DFT results

Compound  Case  Functional  Remark  ¹⁷O quadrupole coupling C_Q (eQV_zz/h) [MHz]
amorphous InGaZnO4 of low density (5.24 g/cm³)  O atom (bonded to 1 In, 1 Ga and 2 Zn; 3.12 Å from the defect) at interstitial H (charge +1; as a hydroxyl; nearest metals Ga at 2.4 Å, Zn at 2.5 Å, Ga at 2.7 Å, Ga at 3.4 Å and Zn at 3.5 Å)  LAK on r2SCAN geometries  such values missed their lab check; a learned potential made the glass; the sign means little, as η is near 1  1.51